DFT results

compound  system  theory  remark  bond cleavage energy at 0 K [eV]
gas-phase dissociation nPrCHO → CH2CHO + C2H5  parent molecule: butanal  CCSD(T)//ωB97X-D3(BJ)  not checked against measurements  3.49